crystal; symmetry; theory; remark; energy of mixing from MgO2 and MgTe2 in the Pa-3 structure [meV/atom]
Mg4TeO7; R3; r²SCAN; doubtful: the cell and its end members may not have kept one structure; 265.6